DFT results

Calculations on NiHfS2Br2 (R-3m) (transition: Curie) with r²SCAN+rVV10 fit to orders yield a paramagnetic Curie temperature θp by total-energy mapping of magnetic orders of 85 K.